Computed values

Task: estimate the LC-ωPBE-D3(BJ)/SMD//B3LYP-D4 result for aqueous-phase scission of the germanium–silicon bond in Ge(SiH₃)(OH)₂-SiH₃ (a molecular model for SiGe) by the F⁻ ion (6 further explicit waters, etchant at 1 mol/L, direct path with no adduct) (remark: this method missed its lab check; the change with temperature is unreliable; ωB97M-V's barriers for Ge and SiGe are far above those from measured etch rates).
Answer: log10 of the Eyring rate constant per bond (s⁻¹) at 80 °C and 1 M etchant -9.1

Task: estimate the ωB97M-V/SMD//B3LYP-D4 result for aqueous acid attack by H₃O⁺ on cluster-modeled low-k organosilicate (SiF₃-CH₃) with hydrolytic Si-C bond rupture (2 further explicit waters, etchant at 1 mol/L, associative path) (remark: this method missed its lab check; in ωB97M-V/SMD it lies below a neighboring minimum, so is no barrier from that side; probably too high, as the hydronium must stay beside the bond).
Answer: relative Gibbs energy of TS1 (Si-O formation, 25 °C, separated reactants taken as zero) 60.3 kJ mol⁻¹

Task: estimate the scalar-relativistic ωB97M-V result for an isolated pair of neutral Ar and Os atoms (lowest electronic state found, relative to the separate atoms) (remark: not checked against measurements; lacks spin-orbit coupling, which matters here).
Answer: pair interaction energy at an interatomic distance of 2.8 Å 0.299 eV, pair interaction energy at an interatomic distance of 3 Å 0.161 eV and pair interaction energy at an interatomic distance of 3.25 Å 0.061 eV

Task: estimate the CCSD(T)//ωB97X-D3(BJ) result for dissociative electron attachment to gas-phase SiH₂(CF₃) producing SiH₂⁻ and CF₃ (remark: not checked against measurements).
Answer: thermodynamic energy threshold E_thr at 0 K 1.54 eV

Q: What does PBE0-D3(BJ)//ωB97X-D3(BJ) give for the electron-attachment-induced cleavage of vapor-phase C₂HF₅ into neutral CF₃CHF and the atomic fluorine anion (parent molecule: pentafluoroethane) (remark: not checked against measurements)?
A: The thermodynamic energy threshold E_thr at 0 K is 1.66 eV.

Q: What does r²SCAN+rVV10 give for the polar Pca2₁ phase of ZrO₂ with 6.25 cat.% Ge ((111) film at +2% biaxial strain, one quasi-random Zr30Ge2O64 cell, single domain, axis 1 the long one and 3 along the polarization as counted from fluorite) (remark: not checked against measurements; the polar phase is strongly distorted)?
A: The elastic stiffness C44 is 72 GPa, the elastic stiffness C55 is 25 GPa and the elastic stiffness C66 is 75 GPa.

Task: estimate the r²SCAN+rVV10//rev-vdW-DF2 result for adsorbed (CH₃)₃CNH₂ on Mo(111) (remark: the same calculation in rev-vdW-DF2 missed its lab check).
Answer: adsorption energy (negative values indicate binding) -1.53 eV and formation energy taking CH₄(g), NH₃(g) and H₂(g) as reference states 1.40 eV

Q: What does RPBE//r²SCAN+rVV10 give for the ligand transfer F* + AlCl(CH3)2 → Cl* + AlF(CH3)2, which hands Cl to a top Hf atom (originally bonded to 5 F and 3 O; already with 1 Cl in place of as many F) on fluorinated monoclinic HfO₂(-111) surface at a F coverage of 18.3 nm⁻² (1.31 nm² cell) (remark: not checked against measurements; the starting surface has a lower form; the surface is metastable, as it has a lower form)?
A: The E_ads of the reactant prior to reaction (more negative = stronger binding) is -0.03 eV and the reaction energy before product desorption, relative to the separated reactants is 0.77 eV.

Q: What does r²SCAN-D4//ωB97X-D3(BJ) give for the gas-phase dissociation Si(iBu)Cl3 → Si(iBu)Cl2 + Cl (remark: not checked against measurements)?
A: The D_0 is 4.64 eV.

Task: estimate the r2SCAN meta-GGA result for an O atom (bonded to 2 In and 2 Ga; 3.69 Å from the defect) at interstitial H (charge +1; as a hydroxyl; nearest metals Ga at 2.5 Å, Zn at 2.7 Å, In at 2.8 Å, Ga at 3.4 Å and Ga at 3.4 Å) in non-crystalline In–Ga–Zn oxide with [In]:[Ga]:[Zn] = 1:3:2 (remark: not checked against measurements; a learned potential made the glass; without the cell's charged background, about 0.2 eV higher per unit of positive charge; with the core hole its sign may differ).
Answer: initial-state oxygen 1s core-electron binding energy minus its mean value in the film without defects 0.34 eV and initial-state O 1s core-level binding energy shift relative to the same atom in the defect-free structure -0.06 eV

Q: What does harmonic transition-state theory on RPBE//rev-vdW-DF2 give for HCl(ads) → Cl(ads) + H(ads) over Ir(111) at 5.8 nm⁻² CO precoverage (1.03 nm² cell) (remark: any barrier to entering the layer is left out)?
A: The log10 of the reactive sticking coefficient at 300 °C, neglecting site blocking by the layer is -5.9.

Q: What does r²SCAN+rVV10 give for Sn(tBu)(NMe2)3 adsorbed on α-cristobalite SiO2(101) with 4.9 single silanols per nm² (coverage 0.61 per nm², intact)?
A: The energy cost of deforming the surface to its adsorbed geometry is 0.53 eV, the energy cost of distorting the adsorbate from its free geometry to its adsorbed geometry is 0.20 eV, the adsorbate-slab interaction energy, excluding deformation energies is -2.07 eV and the adsorption energy contribution from nonlocal vdW correlation is -0.57 eV.